Simulation summary

| formula | symmetry | functional | result |
|---|---|---|---|
| palladium telluride PdTe₅ | C2/m | DFT-r2SCAN | reflectance at 589 nm 62.96 %; refractive index at 589 nm 3.360; extinction coefficient at 589 nm 4.156; refractive index at 193 nm 1.509; extinction coefficient at 193 nm 1.478 |
| intermetallic TiNb₇ | P4/mmm | SevenNet-l3i5 (machine-learned potential) | lowest optical phonon at the zone centre (negative if imaginary) 105.7 cm⁻¹ |